Computed values

compound, symmetry, system, method, result
Ta4Ir4Al7Pb, No. 139, middle pair, r2SCAN, density of states within about 0.4 eV of the Fermi energy 0.322 states/eV per atom
ZrAu2Al, No. 225, "Ti substituting for Zr, substituted fraction x = 1/8", PBEsol, density of states within about 0.4 eV of the Fermi energy 0.407 states/eV per atom
Ti3Cr2C2N3, No. 166, "neutral Cr-site vacancy, 40-atom simulation cell", PBEsol, density of states within about 0.4 eV of the Fermi energy 0.469 states/eV per atom; spin polarization around the Fermi energy 20.55 %; total spin moment per cell 5.93 μB; max. atomic spin moment m_s 1.458 μB
AuCuSn2, No. 2, "Sb substituting for Sn (site 3 of 3), substituted fraction x = 1/12", r²SCAN+SOC, density of states within about 0.4 eV of the Fermi energy 0.357 states/eV per atom